crystal; symmetry; case; method; remark; result
charge-compensated Al/Sc co-doped polar orthorhombic Hf0.5Zr0.5O2 (Pca2_1) with Al on 6.25% and Sc on 6.25% of cation sites and vacancies on 3.12% of O sites; -; cell relaxed to zero stress, single Hf14Zr14Al2Sc2O62 SQS, lowest-energy polarization inversion path found with no imposed uniformity, 32 f.u.; HSE06 on r2SCAN+rVV10 geometries; a more distorted form of the stress-free polar phase is lower; theoretical band-gap energy (at the transition state) 5.04 eV
bare wz-ZnO(10-10); -; reaction Zn* + MoF6(g) → [1 Mo in Zn's place, with 4 F adsorbed]* + ZnF2(g) at a top Zn atom (originally bonded to 3 O), surface area of 1.34 nm² per cell; HSE06-D3(BJ)//r2SCAN+rVV10; not checked against measurements; ΔE of the conversion reaction -1.63 eV
initially bare rutile TiO2(110), after adsorbing 2.6 HCl per nm²; -; 1.15 nm² cell; rev-vdW-DF2//r2SCAN+rVV10; sensitive to the slab's thickness; change in the vacuum level from the unmodified surface, with potentials aligned deep in the slab 0.38 eV
amorphous phase of InGaZnO4 (270 K/ps quench); -; "O atom (bonded to 2 Ga and 1 Zn; 2.59 Å from the defect) at interstitial H (charge +1; as a hydroxyl; nearest metals Ga at 2.6 Å, Zn at 2.7 Å, In at 2.7 Å, In at 3.0 Å and In at 3.0 Å)"; LAK on r2SCAN geometries; "such values missed their lab check; a learned potential made the glass; includes a lasting rearrangement of the glass"; ¹⁷O C_Q 4.61 MHz
zinc blende Si0.5Ge0.5; -; interstitial Fe (Fe_i), an ordered alloy, charge +1, spin 3/2, about C3v symmetry, nucleus: Ge with 4 Si at 2.40 to 2.44 Å and 1 Fe at 2.84 Å, 2.84 Å from the atom with the most spin, mean of 3 alike; PBEsol on HSE06 geometries; -; Voronoi spin population of the atom -0.007 electrons
gaseous SnMe2F2; -; -; PBE0-D3(BJ); -; "molecular dipole moment 4.33 D; HOMO energy, E_HOMO -8.74 eV; theoretical HOMO–LUMO gap 7.82 eV; E_ZPE 199.6 kJ mol⁻¹; absolute entropy at 298 K (standard state) 381 J/(mol K); strongest infrared absorption peak, harmonic wavenumber 611 cm^-1"
reaction CHC* → CH* + C* on Si-terminated HfSi(210) (axes b < c < a); -; -; harmonic transition-state theory on r2SCAN+rVV10//rev-vdW-DF2; "the same calculation in rev-vdW-DF2 missed its lab check on barriers; the surface itself rearranges"; "log10 k_fwd (s⁻¹) at 200 °C -5.3; log10 k_fwd (s⁻¹) at 300 °C -2.0; log10 k_fwd (s⁻¹) at 400 °C 0.3; log10 of the backward rate constant in site⁻¹ s⁻¹ at 300 °C and unit coverages 2.6"
interstitial O in amorphous In-Ga-Zn oxide (In:Ga:Zn = 1:2:1); -; at a site where it rests at charge 0 as a peroxide ion, with O bonded to Zn at 2.04 Å, Zn at 2.04 Å, Zn at 2.05 Å, and O bonded to Ga at 2.01 Å, In at 2.20 Å; HISS; "a learned potential made the glass; not checked against measurements, and a related check on crystals missed; a single hole may be bound too weakly; one site in one model"; "(0/1-) thermodynamic transition level below the conduction band edge 1.20 eV; (0/1-) thermodynamic transition level above the valence band edge 2.43 eV"
ScOsGe; P-62m; r²SCAN geometry; r2SCAN + Boltzmann transport with a constant relaxation time; "this method missed its lab check on Hall coefficients for a constant mean free path; a component's sign depends on the scattering that is assumed; may not be converged; so anisotropic that a polycrystal's value can lie far from the mean; numerically unsure, as it hardly conducts in one direction"; "ordinary R_H at 295 K (H ∥ a, low-field limit, negative if electron-like) 8.12 ×10⁻¹⁰ m³/C; normal Hall coefficient at 295 K in a weak magnetic field parallel to c (negative for n-type conduction) 64.1 ×10⁻¹⁰ m³/C; direction-averaged initial slope dρ_H/dB of the ordinary Hall resistivity at 295 K (negative if electron-like) 26.8 ×10⁻¹⁰ m³/C"
bare Cu(111); -; "tricarbonyl(trimethylenemethane)ruthenium adsorbed on a full inhibitor layer of butylamine (bound by BuNH2 → C4H10N* + ½ H2; 6.1 per nm²), less one molecule per cell,, 1.48 nm² cell"; r2SCAN+rVV10; -; "d_min(O_molecule–H_inhibitor) 2.66 Å; height of the precursor Ru atom above the topmost heavy atom of the undisturbed layer 2.0 Å; sum of the Bader net atomic charges over the adsorbed molecule -0.01 e"
bare C54-TiSi2(001) slab; -; "reaction [C6H5N]H* + Hf(NMe2)4 → [C6H5N]Hf(NMe2)3* + HNMe2 (Hf(NMe2)4 = tetrakis(dimethylamido)hafnium) at a full inhibitor layer of aniline (bound by aniline → C6H6N* + H*; 4.5 per nm²), less one molecule per cell,, A = 1.57 nm², P = 10 Pa"; transition-state theory on r2SCAN+rVV10; "not checked against measurements; other bonds change too; the slab has a lower form; with estimated vibrations"; "log10 of the net rate per site in s⁻¹ at 150 °C, for this reaction in the absence of competing ones -15.9; log10 of the net rate per site in s⁻¹ at 250 °C, for this reaction in the absence of competing ones -14.2; log10 of the net rate per site in s⁻¹ at 350 °C, for this reaction in the absence of competing ones -13.1"
ionizing electron–Fe(NO)2 collision in the gas phase that yields the Fe(NO) cation, a neutral NO fragment and 2 free electrons; -; -; B2GP-PLYP-D3(BJ)//ωB97X-D3(BJ); not checked against measurements; E_th (thermochemical, 0 K) 9.42 eV
H-terminated Si(110) (one H per surface Si atom); -; "etch step (*Si)(*SiH)SiH2 + H(g) → (*Si)SiH3 + *SiH• (H• breaking the Si-Si chain bond; once the site has reacted with 1 H2), simulation cell of 1.25 nm²"; r2SCAN+rVV10; "this method missed its lab check on barriers; no saddle was found; other bonds change too; semilocal DFT tends to lower or remove radicals' barriers"; activation energy relative to the start of the reaction path 1.23 eV
free pair of neutral fluorine and barium atoms; -; lowest-energy electronic solution found, vs. two non-interacting atoms; scalar-relativistic r2SCAN; not checked against measurements; "V(r = 0.5 Å) 957.5 eV; V(r = 0.6 Å) 553.6 eV; V(r = 0.7 Å) 341.4 eV; V(r = 0.8 Å) 208.4 eV; V(r = 0.9 Å) 123.8 eV; V(r = 1 Å) 72.62 eV"
MnP-type NiSi; Pnma; Si on Ni's site; GGA-PBEsol; not checked against measurements; "lowest eigenvalue of the elastic dipole tensor (positive for lattice expansion) 3.7 eV; intermediate principal elastic dipole component (sign convention: positive = expansive) 6.5 eV; elastic dipole tensor, max. principal value (> 0 for expansion) 10.5 eV"
clean Ru-terminated RuAl(111) surface (CsCl-type structure); -; primitive surface unit cell; LAK + Boltzmann transport; "the same calculation in r2SCAN missed its lab check on pure metals; a lower electronic state was found but not used"; "fraction of drift momentum lost in surface scattering, 1 - p (0 if specular) 0.784; dρ/d(1/t) per surface in the thick-film limit 9.22 μΩ cm nm; pre-relaxation diffuseness 1 - p of electron scattering (0 if perfectly specular) 0.764; Δρ·d per surface, thick-film limit, p = 0 11.76 μΩ cm nm"